First-principles data

compound	space group	system	functional	remark	result
atomic Si adsorbed on Si-terminated Mo3Si(110) precovered with 4.4 Cl per nm²	-	1.35 nm² cell	rev-vdW-DF2	this method missed its lab check on clean surfaces	ΔEf [SiH4(g)/H2(g) reference] -0.43 eV; adsorption energy difference from the bare surface (positive if weaker) 0.14 eV
gaseous SePhCl⁻	-	doublet, anion of: chloro(phenyl)selenium	ωB97X-D3(BJ)	-	Hirshfeld partial charge on selenium -0.15 e; q_Hirshfeld(C6H5) -0.31 e; Hirshfeld partial charge on chlorine -0.54 e; Hirshfeld spin on Se 0.64; stockholder spin population of the phenyl ligand 0.06; Hirshfeld spin on Cl 0.30
amorphous In-Ga-Zn oxide (In:Ga:Zn = 1:3:6)	-	O atom (bonded to 2 In and 2 Zn; 2.44 Å from the defect) at interstitial H (charge -1; as a hydroxyl; nearest metals Zn at 2.6 Å, Zn at 2.6 Å, Zn at 2.6 Å, Ga at 2.7 Å and Zn at 2.7 Å)	HSE06 on r2SCAN geometries	such values missed their lab check; a learned potential made the glass; metals trap two of the electrons, and in HSE06 such forms are almost never as stable as charge +1; includes a lasting rearrangement of the glass	¹⁷O QCC (C_Q) 3.99 MHz
non-crystalline Ga-Zn oxide of metal composition Ga:Zn = 5:1	-	O atom (bonded to 3 Ga; 3.63 Å from the defect) at interstitial H (charge +1; as a hydroxyl; nearest metals Ga at 2.5 Å, Ga at 2.6 Å, Ga at 3.1 Å, Ga at 3.4 Å and Ga at 3.5 Å)	DFT-r2SCAN	such values missed their lab check; a learned potential made the glass	¹⁷O QCC (C_Q) 6.02 MHz; quadrupolar asymmetry parameter ηQ 0.09
Na at the coincidence interface of Mo(001) with TiN(001)	-	one solute atom per 0.79 nm², matched at 8:9 surface cells, rotated by 45°, TiN strained by -0.7% and -0.7%	DFT-PBEsol	the same calculation in r2SCAN missed its lab check; an idealized interface, with no sites tried inside the TiN	effect of solute on work of separation, per solute atom, Rice-Wang (positive = cohesion-enhancing, negative = embrittling), Mo-side fracture surface carrying the solute -2.58 eV
amorphous In-Ga-Zn oxide (In:Ga:Zn = 3:1:1)	-	O atom (bonded to 4 In; 3.49 Å from the defect) at an O vacancy with one H 2.8 Å away (charge -1; as H on metal; the missing O was bonded to 3 In and 1 Ga; the metals nearest to the vacant site are Ga at 1.4 Å, In at 2.0 Å, In at 2.5 Å, In at 3.6 Å and Ga at 3.9 Å)	DFT-r2SCAN	not checked against measurements; a learned potential made the glass; metals trap two of the electrons, and in HSE06 such forms are almost never as stable as charge +1; without the cell's charged background, about 0.2 eV higher per unit of positive charge; with the core hole its sign may differ	initial-state oxygen 1s core-electron binding energy minus its mean value in the film without defects -0.46 eV; initial-state ΔBE(O 1s) vs. the same atom without the defect 0.03 eV
bare wurtzite ZnO(10-10)	-	surface Zn atom (bonded to 3 O, and to F of the adsorbate; 1.0 Å below the adsorbate-free surface's top heavy atom; Zn-O 1.92 to 1.97 Å, Zn-adsorbate F 1.97 Å) beside the adsorbed product of the step WF5* → WF4* + F* (earlier: WF6 dissociates at its bond to F), coverage 0.75 per nm²	r2SCAN ΔSCF on r2SCAN+rVV10 geometries	its lab check passed, but had no case like this; its calibration, in a metal, may not carry over; the product may have lower forms	Zn 2p3/2 binding energy (referenced to the vacuum level of the adsorbate-free surface, calibrated to one measured line) 1026.93 eV
non-crystalline Ga-Zn oxide of metal composition Ga:Zn = 1:1	-	mean spectrum of 8 random O atoms, quenched, defect-free, sample ID 2, 1 eV broadening applied, energy calibrant: measured ZnO peak	r2SCAN with a full core hole	not checked against measurements; a learned potential made the glass	O K-edge σ_abs at peak 1 of 2 0.99 Mb; cross section at the 2nd of 2 maxima in the O K-edge NEXAFS 0.89 Mb
α-cristobalite SiO2(101) with 4.9 single silanols per nm²	-	band of the antisymmetric deformation of CH3 bonded to C (4 modes per cell) at the reacting site after the step O-H* + Hf(MeCp)2Me(OMe) → O-Hf(MeCp)2Me* + MeOH, 1.6 nm² cell	rev-vdW-DF2	not checked against measurements; the product may have lower forms	IR band intensity per simulation cell (electric field along the surface normal) 13 km/mol
the intermediate in the aqueous cleavage of the Si-O bond of Si(OH)2-O in the ring Si(OH)2O(SiH2O)4 (a cluster model of SiO2) by HF2⁻	-	3 further explicit waters, etchant at 1 mol/L, associative path; at this point: adduct	B3LYP-D4/C-PCM	-	d(Si–O) for the bond to the leaving group 1.746 angstrom; new-bond length d(Si–F) 1.766 angstrom; new bond–leaving group bond angle 179 degrees
bare monoclinic ZrO2(-111)	-	C atom (bonded to 2 H, C and Al; C-C 1.54 Å, C-Al 1.98 Å) of intact adsorbed AlEt3, coverage 0.75 per nm²	PBEsol ΔSCF on r2SCAN+rVV10 geometries	not checked against measurements	C 1s CLS (ref. C bonded to 2 H, C and Al in AlEt3 gas) -1.35 eV
non-crystalline Ga-Zn oxide of metal composition Ga:Zn = 1:2	-	O atom (neighbours Ga at 1.92 Å (which has 5 O), Zn at 1.93 Å (4 O), Zn at 1.94 Å (4 O)), quenched, defect-free, sample ID 2, 1 eV broadening applied, energy calibrant: measured ZnO peak	r2SCAN with a full core hole	not checked against measurements; a learned potential made the glass	O K-edge σ_abs at peak 1 of 3 1.05 Mb; cross section at the 2nd of 3 maxima in the O K-edge NEXAFS 0.69 Mb; O K-edge absorption cross section at the 3rd of 3 peaks 0.51 Mb
cubic cobalt monosilicide	P213	V_Si–I complex, I with 7 Co and 6 Si neighbors	DFT-r2SCAN	-	Bader charge on I -0.03 e; QTAIM atomic basin volume of I 16.2 Å³
clean C54-TiSi2(001) slab	-	surface Ti atom (bonded to 6 Si, and to N, O and C of the adsorbate; level with the adsorbate-free surface's top heavy atom) beside reacted Co(CO)3(NO) (split into C3CoO3 (on Si and Ti), N (on Si and Ti) and O (on Si and Ti)), at a coverage of 0.64/nm²	r2SCAN on r2SCAN+rVV10 geometries	the thin slab distorts; the surface is metastable, as it has a lower form; other products may be lower	ground-state Bader charge of Ti 1.43 e; net Bader charge of the core-ionized titanium atom, core-hole charge included 1.03 e
interstitial H in amorphous In-Sn-Zn oxide (In:Sn:Zn = 1:1:1)	-	150-atom sample no. 1	HSE06 + transition-state theory with r2SCAN prefactors	a learned potential made the glass; the activation energy is too high, to judge by measurements on In-Ga-Zn oxides	base-10 logarithm of the defect diffusivity in cm²/s at 100 °C in the +1 charge state -21.6; base-10 logarithm of the defect diffusivity in cm²/s at 200 °C in the +1 charge state -17.3; base-10 logarithm of the defect diffusivity in cm²/s at 300 °C in the +1 charge state -14.6; base-10 logarithm of the defect diffusivity in cm²/s at 400 °C in the +1 charge state -12.7
MoH2Cp2 adsorbed on Mo(111)	-	-	RPBE//rev-vdW-DF2	the same calculation in rev-vdW-DF2 missed its lab check on binding energies; an adsorbate's ring lies on the surface, and has nearly left its metal; some starts fell apart, so it may be short-lived	harmonic free energy of adsorption at 10 Pa and 200 °C -1.58 eV; harmonic free energy of adsorption at 10 Pa and 300 °C -1.30 eV; harmonic free energy of adsorption at 10 Pa and 400 °C -1.02 eV
4H-silicon carbide	P63mc	gallium–vacancy complex (GaSi–VC), 4H polytype, charge 0, spin 1/2, on the hexagonal site of Si and the quasi-cubic site of C, about Cs symmetry, nucleus: C with 4 Si at 1.87 to 1.89 Å, 1.87 Å from the atom with the most spin, mean of 2 alike	r2SCAN on HSE06 geometries	in a test radical the isotropic part was over 25% off the all-electron value	¹³C Fermi contact term a 30.4 MHz; ¹³C anisotropic hyperfine parameter b (A∥ = a + 2b) 3.50 MHz
bixbyite yttrium oxide	-	hafnium–nitrogen complex (HfY–NO), charge -1, spin 1/2, on the Y site with 6 O at a mean 2.28 Å, about C1 symmetry, nucleus: Y with 6 O at 2.25 to 2.38 Å, 3.8 Å from the atom with the most spin	r2SCAN on HSE06 geometries	-	Voronoi atomic spin population ρ 0.125 electrons
non-crystalline In-Zn oxide of metal composition In:Zn = 1:3	-	Zn atom (bonded to 4 O; 3.39 Å from the defect) at an O vacancy holding one H (charge -1; as H on metal; the missing O was bonded to 2 In and 2 Zn; nearest metals Zn at 1.9 Å, In at 1.9 Å, Zn at 2.1 Å, In at 2.4 Å and Zn at 2.7 Å)	DFT-r2SCAN	such values missed their lab check; a learned potential made the glass; it may ionize in a larger cell; metals trap two of the electrons, and in HSE06 such forms are almost never as stable as charge +1	⁶⁷Zn NQCC (C_Q) 20.6 MHz; quadrupolar asymmetry parameter ηQ 0.44
a Ge vacancy near the interface of SiO2 on Si0.75Ge0.25(110) strained to Si	-	6.8 Å into the Si0.75Ge0.25 from interface 1, at a site bonded to 1 Ge + 3 Si, Fermi level at the VBM of Si0.75Ge0.25, against Ge	DFT-r2SCAN	one site in one model; a nearby site is lower; a lower state of another sort isn't counted; not converged with the cell's size; not checked against measurements	formation energy of the defect with charge q = +1 3.93 eV
first-order saddle point in the aqueous H3O⁺ acid hydrolysis of the Sn-O bond of the Sn(OH)3-OSn(OH)3 cluster modelling SnO2	-	2 further explicit waters, etchant at 1 mol/L, hydrolysis; at this point: Sn-O breaks	ωB97M-V/SMD//B3LYP-D4	-	Wiberg bond index of the Sn–O bond to the leaving group 0.04
cadmium telluride	-	osmium substituting for cadmium (OsCd), μ_tot(q = 0) = 2 μB, μ_tot(q = -1) = 3 μB	DFT-r2SCAN	the spin is unsure; such values missed their lab check	emission FWHM at 0 K for hole capture in charge state -1 0.10 eV
non-crystalline In-Ga oxide of metal composition In:Ga = 1:5	-	O atom (bonded to 1 In and 2 Ga; 3.02 Å from the defect) at an O vacancy holding one H (charge -1; as H on metal; the missing O was bonded to 1 In and 2 Ga; nearest metals Ga at 1.4 Å, Ga at 1.6 Å, In at 2.4 Å, Ga at 2.9 Å and Ga at 3.4 Å)	LAK on r2SCAN geometries	such values missed their lab check; a learned potential made the glass; metals trap two of the electrons, and in HSE06 such forms are almost never as stable as charge +1	¹⁷O QCC (C_Q) 3.93 MHz
H-terminated Si(111) (one H per surface Si atom)	-	etch step (*Si)3SiCl + HF(g) → (*Si)2SiClF + *SiH (HF breaking the Si-Si back bond), simulation cell of 1.15 nm²	transition-state theory on HSE06-D3(BJ)//r2SCAN+rVV10	r2SCAN+rVV10 missed its lab check on barriers; other bonds change too	log10 of the forward rate per vacant site (s⁻¹) from the gas at a reactant partial pressure of 1 Torr and 25 °C -29.5; log10 of the forward rate per vacant site (s⁻¹) from the gas at a reactant partial pressure of 1 Torr and 250 °C -15.5; log10 of the forward rate per vacant site (s⁻¹) from the gas at a reactant partial pressure of 1 Torr and 600 °C -8.0; log10 k (k in s⁻¹, reaction from the adsorbed state, 25 °C) -23.6; log10 k (k in s⁻¹, reaction from the adsorbed state, 250 °C) -8.4